First-principles data

With DLPNO-CCSD(T)/CBS//B3LYP-D4 plus ωB97M-V/SMD solvation, we obtain for the aqueous-phase reaction of HF with Si(SiH<sub>3</sub>)<sub>2</sub>(OH)-SiH<sub>3</sub> (Si cluster model) that breaks the Si-Si bond (1 further explicit water, etchant at 1 mol/L, associative path) (remark: this method missed its lab check) a Gibbs energy of the reactant complex relative to the separated reactants (25 °C) of 20.1 kJ/mol, a Gibbs energy of the first transition state relative to the separated reactants (Si-F forms and H transfer, 25 °C) of 109.3 kJ/mol, a Gibbs energy of the first intermediate relative to the separated reactants (adduct, 25 °C) of 72.6 kJ/mol, a Gibbs energy of the second intermediate relative to the separated reactants (with the bond broken and a new group on the center, 25 °C) of 144.8 kJ/mol, a Gibbs energy of the third transition state relative to the separated reactants (H transfer, 25 °C) of 151.2 kJ/mol and a Gibbs energy of the product complex relative to the separated reactants (25 °C) of -83.4 kJ/mol. Calculations on Mo(CO)6 adsorbed on a full inhibitor layer of acetylacetone (enol) (bound by Hacac + OH* → C5H7O2* + H2O; 3.6 per nm²) on amorphous Al<sub>2</sub>O<sub>3</sub> surface with an OH density of 7.2 nm⁻² (1.11 nm² surface unit cell) with rev-vdW-DF2//r²SCAN+rVV10 (remark: not checked against measurements; one patch of a glass that a learned potential made; the slab has a lower form) yield a molecular adsorption energy (negative if bound) of -0.36 eV. With PBEsol on HSE06 geometries, we obtain for C on O's site next to P on Si's site in alpha-quartz SiO2 in P3221 (charge 0, spin 1/2, about C1 symmetry, nucleus: O with 2 Si at 1.61 to 1.63 Å, 2.81 Å from the atom with the most spin) an isotropic ¹⁷O hyperfine coupling a of -3.00 MHz, an axial ¹⁷O hyperfine coupling b (A∥ = a + 2b) of -5.07 MHz, a quadrupole coupling eQVzz/h of ¹⁷O of -4.89 MHz and a net spin on the atom (in its Voronoi cell) of 0.030 electrons. Calculations on an O atom (bonded to 2 In and 1 Ga; 3.61 Å from the defect) at interstitial H (charge -1; as a hydroxyl; nearest metals In at 2.6 Å, In at 2.8 Å, In at 2.8 Å, In at 2.9 Å and Ga at 3.0 Å) in amorphous indium gallium oxide with an atomic In:Ga ratio of 3:1 with LAK on r²SCAN geometries (remark: such values missed their lab check; a learned potential made the glass; the structure isn't a minimum in HSE06; it may ionize in a larger cell; metals trap two of the electrons, and in HSE06 such forms are almost never as stable as charge +1; includes a lasting rearrangement of the glass) yield a quadrupole coupling C_Q of ¹⁷O of 5.11 MHz.